DFT results

OH-terminated amorphous SiO2 (4.1 OH nm⁻²), reaction C11H19O2* + H2 → Hthd + H* at a full inhibitor layer of 2,2,6,6-tetramethyl-3,5-heptanedione (enol) (bound by Hthd + OH* → C11H19O2* + H2O; 1.4 per nm²), slab cell with a surface area of 1.45 nm² by optB88-vdW//r2SCAN+rVV10 (remark: r2SCAN+rVV10 missed its lab check on layers' densities and losses; one patch of a glass that a learned potential made; the reference surface relaxed to a lower form; the slab has a lower form) → activation barrier from the adsorbed state 1.97 eV, ΔE‡ relative to the separated reactants 1.87 eV, energy of the adsorbed products relative to the separated reactants 0.58 eV, ΔE_rxn (separated reactants → separated products) 1.79 eV, desorption energy of the gaseous by-product 1.21 eV
Si(100)-(2×1) with one Si–OH and one Si–H per dimer and all Si–OH sites along the same edge of the row, reaction Si-H* + Ru(EtCp)2 → Si-Ru(EtCp)* + EtCpH (Ru(EtCp)2 = bis(ethylcyclopentadienyl)ruthenium) at a full inhibitor layer of (dimethylamino)trimethylsilane (bound by SiMe3(NMe2) + H* → SiC3H9* + C2H7N; 3.4 per nm²), slab cell with a surface area of 1.18 nm² by ωB97M-V//r2SCAN+rVV10 (remark: not checked against measurements; crowded by its periodic images; from a constrained structure, not a true saddle) → activation barrier from the adsorbed state 7.87 eV
bare TiN(100) surface, reaction Ru(dmbd)(CO)3 → Ru(CO)3* + dmbd* (Ru(dmbd)(CO)3 = tricarbonyl(2,3-dimethylbutadiene)ruthenium) at a full inhibitor layer of ethanol (bound by EtOH → C2H5O* + ½ H2; 6.7 per nm²), less one molecule per cell,, slab cell with a surface area of 1.78 nm² by optB88-vdW//r2SCAN+rVV10 (remark: not checked against measurements; a structure isn't fully relaxed; from a constrained structure, not a true saddle; its electronic state is in doubt) → activation barrier from the adsorbed state 2.27 eV
chlorine-terminated Ge(001)-2×1 surface, reaction Si (second layer) + Ge (top layer) → Si (top layer) + Ge (second layer) (direct exchange between the top two layers; the two bonded atoms swap places directly, with no adatom or vacancy to help), lateral cell area of 2.56 nm² by r2SCAN+rVV10 (remark: not checked against measurements) → energy barrier 2.53 eV, backward reaction barrier 2.91 eV
a-Si3N4 (F: 4.3 nm⁻², NH: 4.3 nm⁻²), reaction N-H* + Hf(NMe2)4 → N-Hf(NMe2)3* + HNMe2 (Hf(NMe2)4 = tetrakis(dimethylamido)hafnium), slab cell with a surface area of 1.16 nm² by r2SCAN+rVV10 (remark: this method missed its lab check on barriers; crowded by its periodic images; its edge-sharing tetrahedra may be unusually reactive; one patch of a glass that a learned potential made; the slab has a lower form) → activation barrier from the adsorbed state 0.55 eV, ΔE‡ relative to the separated reactants -0.85 eV
Mo(110) with 0.9 F per nm² on its terrace, etch step *MoF2 + *F → MoF3(g) (the Mo is an adatom, and takes F from the terrace), 1.12 nm² cell by RPBE//r2SCAN+rVV10 (remark: not checked against measurements) → reaction barrier 0.79 eV
amorphous Al2O3 with 7.2 F per nm², ligand transfer F* + SiCl2(CH3)2 → Cl* + SiFCl(CH3)2, which hands Cl to a top Al atom (originally bonded to 2 O and 2 F), 1.11 nm² cell by HSE06-D3(BJ)//r2SCAN+rVV10 (remark: r2SCAN+rVV10 missed its lab check on barriers; one patch of a glass that a learned potential made; the barrier may be largely the molecule's release from another site; the surface is metastable, as it has a lower form) → activation energy from the adsorbed state 0.86 eV, saddle-point energy relative to the separated reactants -0.01 eV, reverse barrier from the adsorbed products 0.97 eV